Computed values

formula & functional & remark & d_TS(Mo-Br), breaking bond [Å] & net atomic Bader charges summed over the adsorbate in the transition state [e] & E_ZPE(TS) − E_ZPE(IS) [eV] \\
\hline
the reaction MoOBr2* → MoOBr* + Br* on Mo(111) & rev-vdW-DF2 & the saddle has no imaginary mode on a rigid slab & 2.89 & -1.33 & -0.01 \\